DFT results

(1 0 0) Ca2 Cu2 Ga1 surface [Immm], 6.3 Å film by r²SCAN+D3(BJ)-ATM => surface energy σ 1.08 J/m^2
(0001) Mg2 Pd4 Sc3 surface [P-3m1], 8.7 Å film by DFT-HSE06 (remark: doubtful: it includes the strain energy of another functional's geometry) => surface energy σ 0.97 J/m^2